Computed values

- uncovered monoclinic HfO₂ (1̄11), ligand transfer O* + Hacnac → O-H* + acnac* (acnac = 4-iminopent-2-en-2-olate), which hands acnac to a top Hf atom (originally bonded to 6 O), in-plane supercell area: 1.31 nm2: RPBE//r2SCAN+rVV10 (remark: not checked against measurements) adsorption energy before reaction (negative if bound) -0.37 eV, reaction energy (from the separated reactants to the product) -0.17 eV, reaction energy (from the separated reactants to the product, in the surface's lowest form found) -0.53 eV
- α-cristobalite SiO₂(101) slab with 4.9 single Si–OH groups per square nanometer of surface, reaction O-SiH2I* + N2O → O-SiHI(OH)* + N2 (oxidant's insertion; following O-H* + SiH2I2 → O-SiH2I* + HI; the grafted Si is bonded to one O of the surface), computational cell spanning 1.63 nm^2: rev-vdW-DF2//r2SCAN+rVV10 (remark: not checked against measurements) adsorption energy before reaction (negative if bound) -0.27 eV, reaction energy (from the separated reactants to the separated products) -3.84 eV, reaction energy (from the separated reactants to the separated products, at the best site found) -3.95 eV, reaction energy (from the separated reactants to the adsorbed products, before desorption) -3.96 eV, desorption energy of the gaseous product 0.12 eV
- H-terminated Si(100)-(2×1) with one H per dimer atom, reaction Si-H* + Cu(hfac)(vtms) → Si-Cu(vtms)* + Hhfac (ligand exchange on a hydrogen-ended surface; vtms = vinyltrimethylsilane), computational cell spanning 1.18 nm^2: HSE06-D3(BJ)//r2SCAN+rVV10 (remark: not checked against measurements) adsorption energy before reaction (negative if bound) -0.88 eV, reaction energy (from the separated reactants to the separated products) 0.43 eV, reaction energy (from the separated reactants to the separated products, at the best site found) 0.33 eV, reaction energy (from the separated reactants to the adsorbed products, before desorption) -0.09 eV, desorption energy of the gaseous product 0.52 eV